Calculations on the O_i–Sb_Ge center in diamond-cubic Ge (at the measured lattice, charge +1, C1 symmetry, local vibrational mode: the highest of 2, an asymmetric Ge-O-Ge stretch) with hybrid DFT (HSE06) yield a harmonic frequency calculated in the 64-atom host supercell with one k-point of 858 cm^-1. With DFT (PBEsol), we obtain for the band of the wag of SiH2 bonded to Cl and O (one mode per cell) at the reacting site after the step O-SiMe3* + SiH2Cl2 → O-SiH2Cl* + SiMe3Cl (earlier: SiMe3(NMe2) binds at O-H and loses NMe2 as HNMe2) on α-cristobalite SiO2(101) with 4.9 single silanols per nm² (1.6 nm² cell) (remark: such values missed their lab check in r2SCAN+rVV10; the product may have lower forms) a harmonic frequency ω of 850 cm^-1. Calculations on the N_O–Mg_Hf center in ferroelectric orthorhombic HfO2 (charge +3, at a 3-fold site of O, C1 symmetry, local vibrational mode: the 3rd highest of 3) with HSE06 at r²SCAN's lattice (remark: its lab check passed, but had no case like this) yield a harmonic frequency ω of 888 cm^-1. With RPBE, we obtain for the P_Se–Nb_W center in 2H-WSe2 in P6_3/mmc (2H polytype, at the measured lattice, charge 0, Cs symmetry, local vibrational mode: the 2nd highest of 3) a harmonic frequency ω of 352 cm^-1. Calculations on the band of the antisymmetric Ti-Cl stretch of Cl bonded to Ru and Ti (one mode per cell) at the reacting site after the step TiCl4 → TiCl3* + Cl* on clean Ru(0001) surface (1.0 nm² cell) with r²SCAN+rVV10 (remark: such values missed their lab check in r2SCAN+rVV10; the product may have lower forms) yield a harmonic frequency ω of 358 cm^-1. With RPBE at r²SCAN's lattice, we obtain for the N_i–Ge_Ga center in wurtzite GaN in P6_3mc (charge +1, C1 but nearly Cs symmetry, local vibrational mode: the 3rd highest of 4, mostly of atoms other than the defect's N) (remark: may lie within the host's longitudinal optical band) a harmonic frequency ω of 752 cm^-1. Calculations on the band of the up-and-down vibration of H bonded to three Mo (mixed with the in-plane vibration of H bonded to three Mo; one mode per cell) at the reacting site after the step BH3 → BH2* + H* on clean Mo(110) surface (1.1 nm² cell) with r²SCAN+rVV10 (remark: such values missed their lab check in r2SCAN+rVV10; the product may have lower forms) yield a harmonic frequency ω of 1173 cm^-1 and a harmonic frequency with H replaced by D of 833 cm^-1. With rev-vdW-DF2, we obtain for the band of the C-C stretch of CH2 bonded to C and Si (mixed with the rock of CH3 bonded to C; the higher in wavenumber of 2 such; one mode per cell) at the reacting site after the step N-H* + Si(nPr)Cl3 → N-Si(nPr)Cl2* + HCl on β-Si3N4(0001) with 6.0 NH2 and 6.0 NH per nm² (1.5 nm² cell) (remark: such values missed their lab check in r2SCAN+rVV10; the product may have lower forms) a harmonic frequency ω of 1061 cm^-1.